compound, space group, case, method, remark, result
GaN (gallium nitride), Fm-3m, cell parameters taken from ScN, DFT-PBE, doubtful, DOS within ~0.2 eV of EF 0.093 states/eV per atom
Ti5C2N3, R-3m, cell parameters taken from Zr5C2N3, DFT (LDA), -, DOS within ~0.2 eV of EF 0.467 states/eV per atom
SnSb (tin antimonide), P6/mmm, -, DFT (LDA), -, DOS within ~0.2 eV of EF 0.495 states/eV per atom; ⟨vF⟩ 13.84 10⁵ m/s
NbMnB, P-62m, -, DFT-PBEsol, doubtful, DOS within ~0.2 eV of EF 0.397 states/eV per atom
PdNiAu2Sn4, P-3m1, "+2.4% biaxial strain in (0001), no Poisson relaxation", DFT-PBEsol, -, DOS within ~0.2 eV of EF 0.466 states/eV per atom; E_strain 14.93 meV/atom; mean in-plane stress σ∥ (positive = tensile) 4.842 GPa
HfMnPb2Si2, C2/m, cell parameters taken from NbMnPb2Si2, SCAN, -, DOS within ~0.2 eV of EF 0.503 states/eV per atom; spin polarisation near the Fermi level -25.56 %; maximum atom-resolved spin moment 3.906 Bohr magnetons
NiPtGeSi, Pmn21, on the lattice of IrPtGeSi, LAK, -, DOS within ~0.2 eV of EF 0.324 states/eV per atom
Ti3V2CN4, R-3m, -1.2% strain applied along the [11-20] axis, DFT-PBEsol, -, DOS within ~0.2 eV of EF 0.469 states/eV per atom
Ta5Al2C3, R-3m, under biaxial strain of +1% in the (0001) plane, BLYP, -, DOS within ~0.2 eV of EF 0.250 states/eV per atom
NaPt3Al, P6/mmm, +1% strain applied along the [0001] axis, TPSS, doubtful, DOS within ~0.2 eV of EF 0.334 states/eV per atom
HfZr, Cmmm, P = 4.5 GPa, DFT-PBE, -, DOS within ~0.2 eV of EF 1.551 states/eV per atom; ⟨vF⟩ 3.681 10⁵ m/s
CoNi2Cu3, Cm, -, DFT-r2SCAN, -, DOS within ~0.2 eV of EF 0.643 states/eV per atom; spin polarisation near the Fermi level -46.94 %; maximum atom-resolved spin moment 1.895 Bohr magnetons
TiMoC, I-4m2, under biaxial strain of -1% in the (001) plane, DFT-PBE, -, DOS within ~0.2 eV of EF 0.611 states/eV per atom; E_strain 3.814 meV/atom; mean in-plane stress σ∥ (positive = tensile) -4.592 GPa
Hf2TiVN4, P4mm, -, DFT (LDA), -, DOS within ~0.2 eV of EF 0.512 states/eV per atom
Nb3WS4Se4, -, "sheet, +3% uniaxial strain in its plane, at right angles to a shortest lattice vector, other dimensions held", GFN1-xTB (tight binding), -, DOS within ~0.2 eV of EF 0.907 states/eV per atom; E_strain 5.543 meV/atom; uniaxial stress as force per unit width (positive for tension) 1.663 N/m
NaLaRu2O6, I-42m, -, optB88-vdW, -, DOS within ~0.2 eV of EF 0.604 states/eV per atom; spin polarisation near the Fermi level -25.46 %; maximum atom-resolved spin moment 1.160 Bohr magnetons
Ge7C, Amm2, -, GFN1-xTB (tight binding), -, DOS within ~0.2 eV of EF 0.149 states/eV per atom
Li2LaAl, Fm-3m, -, DFT-r2SCAN, -, DOS within ~0.2 eV of EF 0.280 states/eV per atom
NiAu2InSn, P3m1, -, DFT-PBE, -, DOS within ~0.2 eV of EF 0.427 states/eV per atom
BaCaSb4, Pm, +0.8% biaxial strain in the (001) plane, DFT-r2SCAN, doubtful, DOS within ~0.2 eV of EF 0.158 states/eV per atom
HfCrN2, P4/mmm, -, DFT-r2SCAN, -, DOS within ~0.2 eV of EF 0.310 states/eV per atom; ⟨vF⟩ 6.151 10⁵ m/s; spin polarisation near the Fermi level 38.19 %; maximum atom-resolved spin moment 3.023 Bohr magnetons
BaAu3Ga4, P4/mmm, -, RPBE, -, DOS within ~0.2 eV of EF 0.429 states/eV per atom
MnNiAgCd, P4mm, -, DFT-PBE, -, DOS within ~0.2 eV of EF 0.609 states/eV per atom; ⟨vF⟩ 4.020 10⁵ m/s; spin polarisation near the Fermi level -29.06 %; maximum atom-resolved spin moment 3.722 Bohr magnetons
Nb3Mo3PtAl, R3, "[0001] axis strained by +2%, remaining dimensions unchanged", DFT-PBE, -, DOS within ~0.2 eV of EF 1.293 states/eV per atom; E_strain 5.649 meV/atom; stress along the uniaxial loading direction (positive for tension) 5.682 GPa